Task: estimate the DFT-r2SCAN result for Y2Ni2Pt5Zn (P4/mbm, no. 127).
Answer: first-neighbor distance r(Ni–Pt) 2.52 Å, first-neighbor distance r(Y–Ni) 2.61 Å and first-neighbor distance r(Pt–Zn) 2.77 Å

Q: What does r2SCAN shifted to the HSE06 gap give for BiMgGaS4 (Imma)?
A: The computed offset of the absorption onset above the band gap is 1.39 eV, the direct absorption onset at α = 10 μm⁻¹ is 2.50 eV, the linear absorption coefficient (direct transitions, 589 nm) is 2.1 per μm and the maximum theoretical PV efficiency for a 0.5-micrometer-thick absorber (direct absorption only) is 4.0 %.

Task: estimate the DFT-r2SCAN result for Y2Ir3Ga9 (Cmcm, no. 63).
Answer: computed energy gap including spin-orbit interaction 0.00 eV

Q: What does r2SCAN shifted to the HSE06 gap + SOC give for Cs2Mg2Po3 (C2/m, no. 12)?
A: The long-wavelength index of refraction is 2.39, the ion-clamped dielectric constant is 5.71, the index of refraction n for 589 nm light is 2.65, the birefringence in the long-wavelength limit is 0.049, the Δn(589 nm) is 0.129 and the direct absorption onset at α = 1 μm⁻¹ is 1.44 eV.